{"compound": "WRu8Pt", "space_group": "Amm2", "method": "r2SCAN meta-GGA", "volume [A^3/atom]": 14}